Computed values

Compound, System, Theory, Remark, Quadrupole coupling C_Q of ¹⁷O [MHz]
non-crystalline Ga-Zn oxide of metal composition Ga:Zn = 5:1, "O atom (bonded to 2 Ga; to 3 Ga without the defect; 2.68 Å from the defect) at an O vacancy holding one H (charge +1; as H on metal; the missing O was bonded to 3 Ga; nearest metals Ga at 1.8 Å, Ga at 2.3 Å, Ga at 3.1 Å, Zn at 3.1 Å and Ga at 3.5 Å)", HSE06 on r2SCAN geometries, such values missed their lab check; a learned potential made the glass, 6.09